First-principles data

hybrid DFT (HSE06) predicts that Cs2CdTe2 in Ibam, #72 has a calculated least direct gap of 2.87 eV and a calculated band gap with spin-orbit coupling of 2.60 eV.

hybrid DFT (HSE06) predicts that RbCaReO5 in Cmcm, #63 has a calculated least direct gap of 3.33 eV.

hybrid DFT (HSE06) gives HgIn2Se3S in R-3m, #166 a calculated least direct gap of 0.73 eV and a calculated band gap with spin-orbit coupling of 0.54 eV.

hybrid DFT (HSE06) gives chalcopyrite AgInTe2 a calculated least direct gap of 0.98 eV and a calculated band gap with spin-orbit coupling of 0.75 eV. In the lab, it shows a smallest direct gap of 1.12 eV (300 K, absorption) and a band gap of 1.0 eV (approximate).

hybrid DFT (HSE06) predicts that Be2SnGeAs4 in P222_1, #17 has a calculated least direct gap of 1.24 eV and a calculated band gap with spin-orbit coupling of 1.12 eV.

hybrid DFT (HSE06) gives CsLu2CuTeSe3 in P3m1, #156 a calculated least direct gap of 2.18 eV and a calculated band gap with spin-orbit coupling of 1.44 eV.

hybrid DFT (HSE06) gives Zn3BN3 in P6_3/mmc, #194 a calculated least direct gap of 1.52 eV.

hybrid DFT (HSE06) gives Cu2Mo4O13 in P-1 a calculated least direct gap of 2.01 eV.

hybrid DFT (HSE06) predicts that MgAl6As4Se4 in I-42m has a calculated least direct gap of 2.53 eV.

hybrid DFT (HSE06) gives GaSe in C2/c, #15 a calculated least direct gap of 1.04 eV and a calculated band gap with spin-orbit coupling of 0.93 eV. In the lab, GaSe (hexagonal) shows a band gap of 2.03 eV (298 K). In the lab, GaSe (ε, P-6m2) shows a smallest direct gap of 2.03 eV (single crystal, 300 K, from excitonic lineshape fit to absorption edge, E perpendicular to c, optical absorption).

hybrid DFT (HSE06) gives LuZrF7 in P2_1, #4 a calculated least direct gap of 8.39 eV.

hybrid DFT (HSE06) gives vaterite-type GdBO3 in C2/c, #15 a calculated least direct gap of 7.01 eV.

hybrid DFT (HSE06) gives La2GdHfO5N in Cmc2_1, #36 a calculated least direct gap of 3.56 eV and a calculated band gap with spin-orbit coupling of 3.56 eV.

r2SCAN+rVV10 predicts that AlAsSe in Pm, #6 has a calculated least direct gap of 1.19 eV.

hybrid DFT (HSE06) predicts that Si9O4N6 in P2_1, #4 has a calculated least direct gap of 2.73 eV.

DFT (r2SCAN) predicts that Lu2O2(O2) in C2/m, #12 has a calculated least direct gap of 4.31 eV.

DFT (r2SCAN) gives NaY2BiS2 in P-3m1, #164 a calculated least direct gap of 1.35 eV.

hybrid DFT (HSE06) gives Cu2W2O7 in P-1, #2 a calculated least direct gap of 2.36 eV.

hybrid DFT (HSE06) predicts that FeMoO4 in P-43m has a calculated least direct gap of 2.78 eV, a density of 4.43 g/cm³ and an energy above competing phases of 87 meV/atom. As measured, FeMoO4 (β (MnMoO4 type, monoclinic), C2/m) has a density of 4.368 g/cm³ (X-ray density).

hybrid DFT (HSE06) predicts that TlInCl2 in P4mm, #99 has a calculated least direct gap of 1.83 eV.

HSE06+D3 gives Ge7Se12Cl4 in P-4, #81 a calculated least direct gap of 2.65 eV, a calculated band gap with spin-orbit coupling of 2.48 eV, a density of 4.39 g/cm³ and an energy above competing phases of 8 meV/atom.

hybrid DFT (HSE06) predicts that CsRbSi2Te4 in Fmm2, #42 has a calculated least direct gap of 2.52 eV and a calculated band gap with spin-orbit coupling of 2.37 eV.

hybrid DFT (HSE06) predicts that Mo2SiS6 in Aem2, #39 has a calculated least direct gap of 2.16 eV and a calculated band gap with spin-orbit coupling of 2.00 eV.

hybrid DFT (HSE06) predicts that LiZnAsS4 in I-4 has a calculated least direct gap of 3.41 eV and a calculated band gap with spin-orbit coupling of 3.12 eV.